tetragonal MnFe2Al in P4/mmm, in the unit cell of MnFe2Ga by DFT-LDA → calculated Eg 0.00 eV
rhombohedral Al7P2AsSb4 in R3m by DFT-LDA → calculated Eg 0.35 eV
triclinic C8H16N2O8S2 in P-1 by DD-RSH-CAM → calculated Eg 7.01 eV
tetragonal Ca4Sb2S in I4/mmm by r2SCAN+SOC → calculated Eg 1.07 eV
rhombohedral Ga7N2P2As3 in R3m, strained +1.2% in shear between [0001] and [1-100] by DFT (PBEsol) → calculated Eg 0.00 eV
D019 Fe3Ga, parallel spins by TM → calculated Eg 0.00 eV
tetragonal SrAu4As4 in I4/m by SOGGA → calculated Eg 0.00 eV
orthorhombic Sc2S2Te in Immm by HSE06 hybrid DFT → calculated Eg 1.62 eV